Simulation summary

| crystal | case | functional | remark | result |
|---|---|---|---|---|
| wurtzite AlN with Sc on 41.7% of the cation sites | (0001) film at +3% biaxial strain, one quasi-random Al28Sc20N48 cell, uniform polarization reversal through the layered hexagonal structure | PBEsol | not checked against measurements | relative energy of the reversed state (initial state = 0, dopants not redistributed) -0.7 meV per formula unit |
| ZrO2 (polar orthorhombic, No. 29) doped with Ga and Nb on 3.12% and 3.12% of the cation sites respectively | zero stress, single Zr30GaNbO64 SQS cell, homogeneous polarization switching with polar and spacer layers interchanged | PBEsol | not checked against measurements | relative energy of the reversed state (initial state = 0, dopants not redistributed) -1.0 meV per formula unit; Ps along c (ΔP/2) 52.0 μC/cm² |
| orthorhombic Pca2_1 HfO2:Zr with Zr on 50% of cation sites and the dopants put into adjacent cation planes in turn, the planes normal to the polar phase's c axis | mechanically free Hf16Zr16O64 cell, single-domain switching, spacer layers turning polar and polar layers nonpolar | LDA | not checked against measurements | relative energy of the reversed state (initial state = 0, dopants not redistributed) 0.0 meV per formula unit; Ps along c (ΔP/2) 56.6 μC/cm² |
| polar orthorhombic (Pca21) ZrO2 with Gd on 6.25% of the cation sites and compensating vacancies on 1.56% of the O sites | (001) film at +2% biaxial strain, one quasi-random Zr30Gd2O63 cell, uniform polarization reversal through the tetragonal structure | PBEsol | not checked against measurements; the tetragonal structure is no minimum here, so the path may pass by others | relative energy of the reversed state (initial state = 0, dopants not redistributed) 11.6 meV per formula unit; Ps along c (ΔP/2) 42.4 μC/cm² |
| orthorhombic Pca2_1 HfO2:Zr with Zr on 25% of cation sites and the dopants put into adjacent cation planes in turn, the planes normal to the polar phase's c axis | mechanically free Hf24Zr8O64 cell, single-domain switching, spacer layers turning polar and polar layers nonpolar | r2SCAN | not checked against measurements | relative energy of the reversed state (initial state = 0, dopants not redistributed) 0.0 meV per formula unit; Ps along c (ΔP/2) 52.0 μC/cm² |
| ZrO2 (polar orthorhombic, No. 29) doped with Ga and Ta on 3.12% and 3.12% of the cation sites respectively | zero stress, single Zr30GaTaO64 SQS cell, homogeneous polarization switching with polar and spacer layers interchanged | r2SCAN | not checked against measurements | relative energy of the reversed state (initial state = 0, dopants not redistributed) -1.2 meV per formula unit; Ps along c (ΔP/2) 48.6 μC/cm² |
| orthorhombic Pca2_1 HfO2:Si with Si on 6.25% of cation sites and the dopants put into adjacent cation planes in turn, the planes normal to the polar phase's c axis | mechanically free Hf30Si2O64 cell, single-domain switching, spacer layers turning polar and polar layers nonpolar | LDA | not checked against measurements | relative energy of the reversed state (initial state = 0, dopants not redistributed) -18.4 meV per formula unit; Ps along c (ΔP/2) 49.2 μC/cm² |
| Pca2₁ HfO2 with 3.12% Sr on cation sites, compensated by vacancies on 1.56% of O sites | (111) thin film, in-plane biaxial strain +2%, one Hf31SrO63 quasirandom supercell, homogeneous ferroelectric switching along the polar/spacer layer-exchange path | r2SCAN+rVV10 | not checked against measurements | relative energy of the reversed state (initial state = 0, dopants not redistributed) 12.1 meV per formula unit; Ps along c (ΔP/2) 45.2 μC/cm²; projection of the spontaneous electric polarisation onto the film normal 25.7 μC/cm² |